DFT results

According to r2SCAN meta-GGA, Cd<sub>2</sub>SeTe (#156) (biaxially strained by +1.5% in the (0001) plane) has an energy relative to the unstrained cell of 3.001 meV/atom and a mean in-plane stress, positive in tension of 1.132 GPa.
According to GFN1-xTB (tight binding), GeSi2N4 (Cc) (+1% uniaxial strain along [010]) has an energy relative to the unstrained cell of 0.791 meV/atom and a uniaxial stress, positive in tension of 2.341 GPa.
At the PBE+D3 level, GeO<sub>4</sub>Si (#5) (under uniaxial strain of -3% in the [001] direction) shows an energy relative to the unstrained cell of 2.924 meV/atom and a uniaxial stress, positive in tension of -2.086 GPa.
According to rev-vdW-DF2, Bi<sub>3</sub>SbTe<sub>6</sub> (#6) (under uniaxial strain of +1.2% in the [100] direction) has an energy relative to the unstrained cell of 0.705 meV/atom and a uniaxial stress, positive in tension of 0.552 GPa.